Calculated properties

At the r2SCAN+rVV10 level, a free-standing (111) film of 3 cation layers cut from monoclinic (P21/c) ZrO2 (with 4 H2O taken up on each face per 49 Å² cell) (remark: not checked against measurements) shows a bulk-referenced out-of-plane strain between cation planes 1 and 2 (labeled from the surface, two-face average) of 0.3 %.
According to r2SCAN+rVV10, a free-standing (111) film of 5 cation layers cut from polar orthorhombic (Pca21) Hf0.5Zr0.5O2 (polar axis c, Hf and Zr in alternate planes, with 1 × (OH⁻ added on the positive face and H⁺ added on the negative face) per 45 Å² cell) (remark: not checked against measurements) has a percentage change from bulk in the separation of cation layers 1 and 2 (labelled from the positively polarised face) of 0.4 %, a percentage change from bulk in the separation of cation layers 2 and 3 (labelled from the positively polarised face) of -0.3 %, a percentage change from bulk in the separation of cation layers 3 and 4 (labelled from the positively polarised face) of 0.0 % and a percentage change from bulk in the separation of cation layers 4 and 5 (labelled from the positively polarised face) of -0.4 %.